DFT results

Q: What does RPA@r²SCAN give for WCrMo₈ [P-1, #2]?
A: The energy of mixing from Mo4Cr and Mo4W in the I4/m structure is -2.475 meV/atom.